DFT results

compound & system & method & remark & result \\
\hline
amorphous multicomponent oxide with In, Ga and Zn cations in a mole ratio of 1:4:1 & O atom (bonded to 1 In, 2 Ga and 1 Zn; 3.38 Å from the defect) at interstitial H (charge -1; as a hydroxyl; nearest metals Ga at 2.4 Å, In at 2.4 Å, Ga at 2.5 Å, Zn at 2.6 Å and Ga at 2.7 Å) & LAK on r2SCAN geometries & such values missed their lab check; a learned potential made the glass; metals trap two of the electrons, and in HSE06 such forms are almost never as stable as charge +1 & nuclear quadrupole coupling constant C_Q of ¹⁷O -2.38 MHz \\
amorphous indium zinc oxide with an atomic In:Zn ratio of 1:5 & O atom (bonded to 1 In and 3 Zn; 2.97 Å from the defect) at an O vacancy (charge 0; the missing O was bonded to 4 Zn; nearest metals Zn at 1.6 Å, Zn at 1.7 Å, Zn at 1.8 Å, Zn at 2.0 Å and Zn at 3.4 Å) & LAK on r2SCAN geometries & such values missed their lab check; a learned potential made the glass & nuclear quadrupole coupling constant C_Q of ¹⁷O 2.78 MHz \\
amorphous gallium zinc oxide with an atomic Ga:Zn ratio of 2:1 & O atom (bonded to 2 Ga and 1 Zn; 3.57 Å from the defect) at an O vacancy (charge +2; the missing O was bonded to 3 Ga; nearest metals Ga at 1.9 Å, Ga at 1.9 Å, Ga at 2.1 Å, Ga at 3.2 Å and Zn at 3.5 Å) & LAK on r2SCAN geometries & such values missed their lab check; a learned potential made the glass; includes a lasting rearrangement of the glass & nuclear quadrupole coupling constant C_Q of ¹⁷O 4.69 MHz \\
amorphous indium zinc oxide with an atomic In:Zn ratio of 2:1 & O atom (bonded to 3 In and 1 Zn; 3.06 Å from the defect) at interstitial H (charge -1; as H on metal; nearest metals In at 1.8 Å, In at 1.8 Å, In at 3.2 Å, In at 3.5 Å and In at 3.6 Å) & LAK on r2SCAN geometries & such values missed their lab check; a learned potential made the glass; usually not the lowest form at this charge; includes a lasting rearrangement of the glass & nuclear quadrupole coupling constant C_Q of ¹⁷O 3.34 MHz \\
amorphous multicomponent oxide with In, Ga and Zn cations in a mole ratio of 2:3:1 & O atom (neighbours Ga at 1.82 Å (which has 4 O), Ga at 1.86 Å (4 O), Zn at 1.91 Å (3 O); 3.62 Å from the defect) at an O vacancy (charge 0; the missing O was bonded to 2 Ga and 1 Zn; nearest metals Ga at 0.9 Å, Ga at 2.0 Å, Zn at 2.2 Å, Zn at 2.9 Å and Ga at 3.2 Å) & DFT-r2SCAN & such values missed their lab check; a learned potential made the glass; includes a lasting rearrangement of the glass & nuclear quadrupole coupling constant C_Q of ¹⁷O 5.37 MHz; asymmetry parameter η of the electric field gradient tensor 0.56 \\
amorphous indium gallium oxide with an atomic In:Ga ratio of 2:1 & O atom (bonded to 3 In and 1 Ga; 3.24 Å from the defect) at an O vacancy holding one H (charge +1; as H on metal; the missing O was bonded to 2 In and 2 Ga; nearest metals Ga at 1.8 Å, In at 2.2 Å, Ga at 2.3 Å, In at 2.4 Å and Ga at 3.4 Å) & LAK on r2SCAN geometries & such values missed their lab check; a learned potential made the glass; the structure isn't a minimum in HSE06 & nuclear quadrupole coupling constant C_Q of ¹⁷O 3.00 MHz \\
amorphous InGaZnO4 & O atom (bonded to 2 In and 2 Zn; 3.26 Å from the defect) at an O vacancy with one H 3.5 Å away (charge -1; as H on metal; the missing O was bonded to 3 In and 1 Zn; the metals nearest to the vacant site are Zn at 1.5 Å, Zn at 1.7 Å, Zn at 1.8 Å, Zn at 2.4 Å and Zn at 3.2 Å) & LAK on r2SCAN geometries & such values missed their lab check; a learned potential made the glass; metals trap two of the electrons, and in HSE06 such forms are almost never as stable as charge +1; includes a lasting rearrangement of the glass & nuclear quadrupole coupling constant C_Q of ¹⁷O -2.84 MHz \\
amorphous indium gallium oxide with an atomic In:Ga ratio of 1:5 & O atom (bonded to 3 Ga; 3.73 Å from the defect) at interstitial H (charge -1; as a hydroxyl; nearest metals Ga at 2.4 Å, Ga at 2.5 Å, Ga at 2.5 Å, Ga at 2.7 Å and Ga at 2.8 Å) & DFT-r2SCAN & such values missed their lab check; a learned potential made the glass; metals trap two of the electrons, and in HSE06 such forms are almost never as stable as charge +1 & nuclear quadrupole coupling constant C_Q of ¹⁷O 6.10 MHz; asymmetry parameter η of the electric field gradient tensor 0.30 \\
amorphous indium gallium oxide with an atomic In:Ga ratio of 3:1 & O atom (of a hydroxyl; neighbours Ga at 1.95 Å (which has 3 O), In at 2.16 Å (5 O); H at 1.015 Å; 1.02 Å from the defect) at interstitial H (charge -1; as a hydroxyl; nearest metals Ga at 2.3 Å, In at 2.4 Å, Ga at 2.6 Å, In at 2.6 Å and In at 3.4 Å) & LAK on r2SCAN geometries & such values missed their lab check; a learned potential made the glass; it may ionize in a larger cell; metals trap two of the electrons, and in HSE06 such forms are almost never as stable as charge +1 & nuclear quadrupole coupling constant C_Q of ¹⁷O 4.79 MHz; asymmetry parameter η of the electric field gradient tensor 0.59 \\
amorphous multicomponent oxide with In, Ga and Zn cations in a mole ratio of 1:1:2 & O atom (bonded to 1 Ga and 3 Zn; 2.75 Å from the defect) at an O vacancy (charge 0; the missing O was bonded to 2 Ga and 1 Zn; nearest metals Zn at 1.5 Å, Ga at 1.8 Å, Ga at 2.1 Å, Zn at 3.1 Å and Zn at 3.3 Å) & HSE06 on r2SCAN geometries & such values missed their lab check; a learned potential made the glass; includes a lasting rearrangement of the glass; the sign means little, as η is near 1 & nuclear quadrupole coupling constant C_Q of ¹⁷O -2.97 MHz \\
amorphous gallium zinc oxide with an atomic Ga:Zn ratio of 5:1 & O atom (bonded to 3 Ga and 1 Zn; 3.99 Å from the defect) at an O vacancy holding two H (charge +2; as one H on metal and a hydroxyl; the missing O was bonded to 2 Ga and 1 Zn; nearest metals Ga at 1.8 Å, Ga at 2.1 Å, Zn at 2.5 Å, Ga at 2.9 Å and Ga at 3.1 Å) & DFT-r2SCAN & such values missed their lab check; a learned potential made the glass & nuclear quadrupole coupling constant C_Q of ¹⁷O -2.53 MHz; asymmetry parameter η of the electric field gradient tensor 0.81 \\
amorphous indium gallium oxide with an atomic In:Ga ratio of 1:2 & O atom (bonded to 1 In and 2 Ga at 1.84 to 2.12 Å), defect-free, quenched sample 5 & HSE06 on r2SCAN geometries & such values missed their lab check; a learned potential made the glass & nuclear quadrupole coupling constant C_Q of ¹⁷O 5.22 MHz \\
amorphous In-Ga-Zn oxide (In:Ga:Zn = 5:1:6) & O atom (bonded to 2 In and 2 Zn; to 1 In and 3 Zn without the defect; 2.29 Å from the defect) at an O vacancy with one H 2.7 Å away (charge -1; as H on metal; the missing O was bonded to 1 In and 3 Zn; the metals nearest to the vacant site are Zn at 1.6 Å, Zn at 1.8 Å, In at 2.0 Å, Zn at 2.2 Å and Zn at 3.1 Å) & DFT-r2SCAN & such values missed their lab check; a learned potential made the glass; it may ionize in a larger cell; metals trap two of the electrons, and in HSE06 such forms are almost never as stable as charge +1 & nuclear quadrupole coupling constant C_Q of ¹⁷O 3.04 MHz; asymmetry parameter η of the electric field gradient tensor 0.79 \\
amorphous gallium zinc oxide with an atomic Ga:Zn ratio of 1:1 & O atom (bonded to 2 Ga and 1 Zn; 3.25 Å from the defect) at an O vacancy (charge 0; the missing O was bonded to 1 Ga and 2 Zn; nearest metals Ga at 1.4 Å, Zn at 1.5 Å, Zn at 1.8 Å, Ga at 3.3 Å and Ga at 3.4 Å) & HSE06 on r2SCAN geometries & such values missed their lab check; a learned potential made the glass; the sign means little, as η is near 1 & nuclear quadrupole coupling constant C_Q of ¹⁷O -3.62 MHz \\
amorphous Ga-Zn oxide (Ga:Zn = 1:2) & O atom (bonded to 1 Ga and 2 Zn; 1.72 Å from the defect) at interstitial H (charge -1; as a hydroxyl; nearest metals Ga at 2.4 Å, Ga at 2.5 Å, Zn at 2.8 Å, Ga at 2.8 Å and Zn at 3.3 Å) & DFT-r2SCAN & such values missed their lab check; a learned potential made the glass; it may ionize in a larger cell; metals trap two of the electrons, and in HSE06 such forms are almost never as stable as charge +1; includes a lasting rearrangement of the glass; the sign means little, as η is near 1 & nuclear quadrupole coupling constant C_Q of ¹⁷O -2.76 MHz; asymmetry parameter η of the electric field gradient tensor 0.90 \\
amorphous multicomponent oxide with In, Ga and Zn cations in a mole ratio of 4:1:1 & O atom (bonded to 4 In at 2.11 to 2.54 Å), defect-free, quenched sample 5 & HSE06 on r2SCAN geometries & such values missed their lab check; a learned potential made the glass & nuclear quadrupole coupling constant C_Q of ¹⁷O 3.57 MHz \\